Calculated properties

We ran r²SCAN on F trapped at a vacancy of Al in PtAl2 (Fm-3m) (F next to 2 Al, one Pt atom moved from its own site to a site of Al) and found that its shortest F-Al distance is 1.83 Å and its distance of F from the nearest ideal Pt site (a vacated one) is 1.32 Å.
When F at a vacancy trap on the Al sublattice of niobium trialuminide (I4/mmm) (the lowest of the inequivalent Al sites, F next to 1 Al and 2 Nb) is calculated with r²SCAN, the shortest F-Al distance is 1.88 Å, the shortest F-Nb distance is 2.29 Å and the distance of F from the nearest ideal Al site (a vacated one) is 1.09 Å.
When diffusion of interstitial F in Ru2Al3 (I4/mmm) (at the highest saddle for diffusion within the (001) plane, F next to 2 Al) is calculated with r²SCAN, the shortest F-Al distance is 1.72 Å, the distance of F from the nearest ideal Al site is 1.35 Å and the length of F's hop is 1.99 Å.
We ran r²SCAN on the D513 Ni2Al3(11-20) / 7.4 F atoms per nm² / D513 Ni2Al3(11-20) junction (listed from the bottom up, close-packed rows parallel) (remark: an idealized interface; a lower structure may exist) and found that its shortest F-Al distance is 1.80 Å and its shortest F-Ni distance is 2.99 Å.
When the bcc Mo(110) / 7.5 F atoms per nm² / CsCl-type NiAl(110) junction (listed from the bottom up, matched at 9:6 surface cells, strained by up to 2.5%, each crystal's close-packed rows turned from the last one's by 16°) is calculated with r²SCAN (remark: an idealized interface; a lower structure may exist), the shortest F-Al distance is 1.76 Å, the shortest F-Ni distance is 2.84 Å and the shortest F-Mo distance is 2.19 Å.
We ran r²SCAN on F trapped at a vacancy of Al in ScAl (Pm-3m) (F next to 1 Al and 4 Sc) and found that its shortest F-Al distance is 1.98 Å, its shortest F-Sc distance is 2.31 Å and its distance of F from the nearest ideal Al site (a vacated one) is 1.68 Å.
When the Cu-F complex (substitutional Cu and off-center substitutional F on two Al sites) in aluminum (Fm-3m) (108-site supercell, 3.28 Å apart, on lattice sites 3.99 Å apart, sharing 2 host neighbours, F beside 3 Al) is calculated with r²SCAN, the shortest F-Al distance is 1.94 Å and the displacement of F off the lattice site is 1.54 Å.
When interstitial F at the Σ7 (321)[-111] symmetric tilt grain boundary in CsCl-type RuAl (1.0 solute atoms per nm²) is calculated with r²SCAN, the shortest F-Al distance is 1.90 Å, the shortest F-Ru distance is 2.20 Å, the Bader charge of the F solute is -0.95 e and the expansion normal to the boundary, relative to the clean one is 0.09 Å.
When F in an interstitial site of the Σ3 (112)[1-10] symmetric tilt boundary of CsCl-type NiAl (2.49 solute atoms per nm²) is calculated with r²SCAN (remark: the solute changed the boundary's structure), the shortest F-Al distance is 1.83 Å, the shortest F-Ni distance is 2.04 Å, the Bader charge of the F solute is -1.07 e and the expansion normal to the boundary, relative to the clean one is 0.20 Å.
We ran r²SCAN on the Mo-terminated A15 Mo3Al(001) / 8.2 F atoms per nm² / AlMo2-terminated A15 Mo3Al(001) junction (listed from the bottom up, close-packed rows parallel) (remark: an idealized interface; a lower structure may exist) and found that its shortest F-Al distance is 1.77 Å and its shortest F-Mo distance is 2.11 Å.
When F trapped at a vacancy of N in TiAlN2 (I41/amd) (F next to 3 Al and 3 Ti) is calculated with r²SCAN, the shortest F-Al distance is 2.04 Å, the shortest F-Ti distance is 2.22 Å and the distance of F from the nearest ideal N site (a vacated one) is 0.07 Å.
We ran r²SCAN on interstitial F at the (211) twin boundary in θ-CuAl2 (1.36 solute atoms per nm²) (remark: may include another fault beside the boundary) and found that its shortest F-Al distance is 1.89 Å and its expansion normal to the boundary, relative to the clean one is 0.06 Å.